Calculated properties

Q: What does PET-OMat-S (machine-learned potential) give for Co3PdB2 (space group Fmm2) (-3% uniaxial strain along [001])?
A: The E(ε) − E(0) is 7.857 meV/atom and the uniaxial stress (+ tensile, − compressive) is -8.995 GPa.

Q: What does GGA-PBEsol give for FeTeSe (space group Pmn21) (+1.5% uniaxial strain along [010])?
A: The E(ε) − E(0) is 2.157 meV/atom and the uniaxial stress (+ tensile, − compressive) is 2.594 GPa.